DFT results

hybrid DFT (HSE06) predicts that a near-interface Si dangling bond with two O and one Si back-bonds at SiO$_{2}$ on Si(001) (model 2) (0.9 Å into the amorphous SiO2 from interface 1, total charge -1, reaction: Si-H + H in a bond of the channel → bare Si + H2) (remark: one path at one site in one model; the bonds that change differ from those named; an end point may not be fully relaxed; more than one step, with one saddle converged; this method missed its lab check) has a forward barrier of 1.21 eV.